Crystal	Case	Functional	Remark	Result
W(110) with 0.9 Cl per nm² on its terrace	etch step *WOCl2 + *Cl → WOCl3(g) (the W is an adatom, and takes Cl from the terrace), 1.13 nm² cell	transition-state theory on r²SCAN+rVV10	not checked against measurements; a higher saddle may lie on the way; the products lie above the transition state	log10 of the barrier-crossing rate constant in s⁻¹ at 25 °C -6.5; log10 of the barrier-crossing rate constant in s⁻¹ at 250 °C 1.8; log10 of the barrier-crossing rate constant in s⁻¹ at 600 °C 6.2
Si substituting for Ti at the coincidence interface of C54 TiSi2(001) with Ta-terminated WC-type TaN(0001)	one antisite per 1.38 nm² of interface, 7:19 surface-cell match, rotation angle 4.2°, TaN under -1.2% and -1.8% in-plane strain, a shortest, c longest	PBEsol	the same calculation in r2SCAN missed its lab check; an idealized interface, with no sites tried inside the TaN; the conductor would break within itself first	Rice–Wang change in the work of separation per antisite atom on the TiSi2 fracture surface (negative if embrittling) -0.08 eV
SiF3N(CH3)2 on the Si-terminated (10-12) surface of TaSi2	-	optB88-vdW//rev-vdW-DF2	the same calculation in rev-vdW-DF2 missed its lab check on binding energies	ΔG of adsorption at 200 °C and a pressure of 10 Pa, harmonic adsorbate model 0.67 eV; ΔG of adsorption at 300 °C and a pressure of 10 Pa, harmonic adsorbate model 0.94 eV; ΔG of adsorption at 400 °C and a pressure of 10 Pa, harmonic adsorbate model 1.20 eV
4H-CSi	I-for-C substitution, polytype 4H, site C_h, q = +3, N_def = 1E20 cm^-3, T = 300 K, BTE-RTA, carrier scattering excluded	r²SCAN + T-matrix and Boltzmann transport	this method missed its lab check on dopants that give free carriers; the defect's scattering is probably a little low	phonon frequency at 50% cumulative lattice thermal conductivity 2.6 THz; phonon mean free path at 50% cumulative thermal conductivity 810 nm
one Sn atom in Ir(100) (substitutional site, top surface layer)	-	RPBE on rescaled rev-vdW-DF2 geometries	the same calculation in rev-vdW-DF2 missed its lab check on pure metals; the real surface reconstructs, unlike this one	formation energy of substitutional Sn on the Ir site (relative to bulk solid α-Sn and Ir) -1.57 eV; E_seg (vs. equivalent site 3.8 Å deep, negative when this site is preferred) -2.32 eV
gas-phase dissociation C3H8 → iPr + H	parent molecule: propane	CCSD(T)//ωB97X-D3(BJ)	not checked against measurements	BDE(0 K) 4.16 eV
antipolar Pbca phase of Hf0.5Zr0.5O2 with 6.25% Ce substitution on the cation sublattice	coherent with the (111) plane of the polar phase at +1% biaxial strain, in its own most stable orientation, one SQS supercell (Hf15Zr15Ce2O64)	HSE06 on r²SCAN+rVV10 geometries	not checked against measurements	HOMO offset relative to the polar Pca2_1 film, with levels aligned at the anions -0.09 eV; CBM position referenced to the CBM of the polar Pca21 film, using anion alignment -0.02 eV
polar orthorhombic (Pca21) ZrO2 with Gd on 6.25% of the cation sites and compensating vacancies on 1.56% of the O sites	coherent with the (111) plane of the polar phase at -1% biaxial strain, in its own most stable orientation, one SQS supercell (Zr30Gd2O63)	PBEsol	not checked against measurements; 4f levels left out	calculated E_gap (counting any defect levels) 3.51 eV
gas-phase dissociative electron attachment e⁻ + c-Si6H12 → H11Si6 (SMILES [SiH]1[SiH2][SiH2][SiH2][SiH2][SiH2]1) + H⁻	parent molecule: cyclohexasilane	r²SCAN-D4//ωB97X-D3(BJ)	not checked against measurements	thermochemical onset at 0 K 2.74 eV
2-butyne adsorbed on hydroxylated α-Al2O3(0001), with 15.3 bridging OH per nm²	adsorbed as the whole molecule, 0.73 per square nanometre	r²SCAN+rVV10	-	shortest nonbonded C···H distance between adsorbate C and surface H 2.35 Å
gaseous Sn(NCO)4	name: tetrakis(isocyanato)tin	ωB97X-D3(BJ)	-	zero-point energy 1.463 eV
HNMe2 adsorbed on fluorinated monoclinic HfO2(001), with 7.6 bridging F per nm²	coverage 0.95 per nm², intact	HSE06-D3//r²SCAN+rVV10	not checked against measurements; one of several forms of this termination; the surface is metastable, as it has a lower form	Ead (negative values indicate attraction to the surface) -1.74 eV